| compound | symmetry | system | method | remark | result |
|---|---|---|---|---|---|
| WMoS$_{4}$ | P$\bar{6}$m2 | +0.5% (0001) biaxial strain | PBE+D3(BJ) | - | hole mass (harmonic mean over directions) 0.654 m_e; energy relative to the unstrained cell 0.785 meV/atom; mean in-plane stress, positive in tension 1.436 GPa |
| Zn2SeTe | Pm | -2.25% biaxial strain in the (001) plane, other dimensions held | r²SCAN | - | hole mass (harmonic mean over directions) 0.262 m_e; energy relative to the unstrained cell 12.20 meV/atom; mean in-plane stress, positive in tension -3.455 GPa |
| Se$_{3}$Cl$_{2}$ | P2$_{1}$/c | -1.2% axial strain in the [100] direction | PBEsol+D3(BJ) | doubtful | hole mass (harmonic mean over directions) 2.205 m_e |
| zinc-blende aluminum nitride | - | - | PBE | doubtful | hole mass (harmonic mean over directions) 0.652 m_e |